HSE06-D3(BJ) predicts that the band of the Hf-S stretch of SH bonded to Hf (mixed with the torsion of SH bonded to Hf; one mode per cell) at the reacting site after the step O-HfBr3* + H2S → O-HfBr2(SH)* + HBr (earlier: HfBr4 binds at O-H and loses Br as HBr) on α-cristobalite SiO2(101) with 4.9 single silanols per nm² (1.6 nm² cell) (remark: the product may have lower forms) has an avg. bond length (stretching bonds) of 2.467 Å.

rev-vdW-DF2 gives the band of the Mo-N stretch of N bonded to two C and Mo (mixed with the skeletal bend at C bonded to three C and N; the lower in wavenumber of 2 such; one mode per cell) at the reacting site after the step N-H* + Mo(NtBu)2(NMe2)2 → N-Mo(NtBu)2(NMe2)* + HNMe2 on β-Si₃N₄(0001) with surface densities of 6.0 nm⁻² for NH₂ and 6.0 nm⁻² for NH (cell area 1.5 nm²) (remark: the product may have lower forms) an avg. bond length (stretching bonds) of 1.976 Å.

PBEsol predicts that the band of the Al-O stretch of OH bonded to two Al (mixed with the bend of OH bonded to two Al; 3 modes per cell) at the reacting site after the step O-H* + MoCl5 → O-MoCl4* + HCl on hydroxylated (0001) surface of α-Al₂O₃ at a bridging OH coverage of 15.3 nm⁻² (cell area 1.4 nm²) (remark: the product may have lower forms) has an avg. bond length (stretching bonds) of 1.796 Å.